## S₃Se₅ (space group P1)
HSE06+D3(BJ) results
remark: doubtful: it includes the strain energy of another functional's geometry
mixing energy relative to Se and S in the C2/c structure: 30.74 meV per atom